Computed values

Q: What does PBE0-D3(BJ)//ωB97X-D3(BJ) give for the electron-induced dipolar dissociation of gaseous GeH3I into H⁻ and GeH2I⁺ (remark: not checked against measurements)?
A: The minimum energy thermochemically required for the reaction at 0 K is 10.43 eV.

Q: What does transition-state theory on HSE06-D3(BJ)//r2SCAN+rVV10 give for the reaction BH2* → BH* + H* (decomposition of an adsorbed fragment; the group's H moves to a surface Ge atom that is three or more bonds from its site, and its B atom bonds to a surface Ge atom that is two bonds from its site) at the two atoms of one dimer (Ge-BH2 and Ge-H) on otherwise adsorbate-free Ge(001)-(2×1) (surface supercell of 2.56 nm²) (remark: r2SCAN+rVV10 missed its lab check on barriers; a state with two lone dangling bonds may have a lower, spin-polarized form; the surface rearranged as it relaxed)?
A: The log k (base 10, s⁻¹), 300 °C is -4.7, the log k (base 10, s⁻¹), 400 °C is -2.0 and the log k (base 10, s⁻¹), 500 °C is 0.0.

Task: estimate the LAK on r2SCAN geometries result for an O atom (bonded to 1 In, 1 Ga and 1 Zn; 1.76 Å from the defect) at interstitial H (charge +1; as a hydroxyl; nearest metals Zn at 2.3 Å, Ga at 2.5 Å, Zn at 2.6 Å, Ga at 2.7 Å and Zn at 3.4 Å) in am-InGaZnO4 (remark: such values missed their lab check; a learned potential made the glass).
Answer: nuclear quadrupole coupling constant C_Q of ¹⁷O 3.65 MHz

Q: What does r2SCAN+rVV10 give for the polar Pca2₁ phase of Hf0.5Zr0.5O2 with 3.12 cat.% Al and 3.12 cat.% Ta (fully relaxed, single Hf15Zr15AlTaO64 SQS) (remark: not checked against measurements)?
A: The bulk modulus (Voigt–Reuss–Hill average) is 211 GPa and the GH is 111 GPa.

Q: What does r2SCAN on r2SCAN+rVV10 geometries give for a surface O atom (bonded to Si, and to Si of the adsorbate; 0.3 Å below the adsorbate-free surface's top heavy atom; one of 2 alike) beside the adsorbed product of the step O-H* + O-Si(nPr)Cl2* → (O)2Si(nPr)Cl* + HCl (earlier: Si(nPr)Cl3 binds at O-H and loses Cl as HCl) on non-crystalline SiO2 carrying 4.1 OH per nm² of surface (areal coverage of 0.69 per square nanometer) (remark: one small patch, and a learned potential made the glass; the surface is metastable, as it has a lower form; the product may have lower forms)?
A: The Bader charge on O in the ground state is -1.61 e, the Bader charge on core-ionised O, counting the hole's positive charge is -0.90 e and the difference between the highest and lowest initial-state O 1s shifts of like atoms is 0.26 eV.

Q: What does DD-RSH-CAM give for an In-for-Al substitution in alpha-aluminum oxide (remark: this charge state isn't settled)?
A: The nearest-neighbour In–O distance, charge state -2 is 2.17 Å and the In dopant offset from the lattice site at q = -2 is 0.54 Å.

Task: estimate the r2SCAN+rVV10 on rescaled rev-vdW-DF2 geometries result for Ni-terminated δ-Ni2Si(100) with P substituted for one Si atom 0.6 Å below the surface (cell edges b₀ < a₀ < c₀) (remark: the same calculation in rev-vdW-DF2 missed its lab check on pure metals).
Answer: energy change on moving the impurity to this site from an equivalent site 3.5 Å below the surface -0.92 eV

Task: estimate the harmonic transition-state theory on r2SCAN+rVV10//rev-vdW-DF2 result for *CH3CHCHC → *CH2CHCHC + *H over Rh(211) (remark: the same calculation in rev-vdW-DF2 missed its lab check on barriers; the slab's lower magnetic state isn't used).
Answer: decadic logarithm of the forward rate coefficient in s⁻¹ at 200 °C 10.8, decadic logarithm of the forward rate coefficient in s⁻¹ at 300 °C 11.1, decadic logarithm of the forward rate coefficient in s⁻¹ at 400 °C 11.2 and log10 of the reverse rate coefficient in s⁻¹ per surface site at 300 °C, for unit coverages of the reacting species 6.8